Calculated properties

pristine GaN (101̄0) facet, surface Ga atom (bonded to 3 N, and to F of the adsorbate; 0.1 Å above the adsorbate-free surface's top heavy atom; one of 2 alike) beside reacted SF6 (split into F3S (on N), F (on N) and 2 × F (on Ga)), adsorbed at a surface density of 1.01 × 10¹⁴ per cm² / HSE06 ΔSCF on r2SCAN+rVV10 geometries (remark: its lab check passed, but had no case like this; its calibration, in a metal, may not carry over; other products may be lower) / Ga 2p3/2 BE (vs. E_vac of the adsorbate-free surface, one-point calibration to experiment): 1122.01 eV